Computed values

1. orthorhombic SrSiO3 [No. 33]: hybrid DFT (HSE06) heat of formation -3.08 eV per atom [expt.: SrSiO3 (hexagonal): formation enthalpy = -1646 kJ/mol]
2. monoclinic Au3Zn7Cu [No. 8]: PET-OMat-S (machine-learned potential) heat of formation -0.17 eV per atom
3. rhombohedral AgSCO3F3 [No. 148], isolated sheet, 1 layer: SevenNet-l3i5+D3(BJ) (machine-learned potential) heat of formation -1.24 eV per atom
4. Ti2Ni2InSb [I-42d]: PET-OMat-S (machine-learned potential) heat of formation -0.46 eV per atom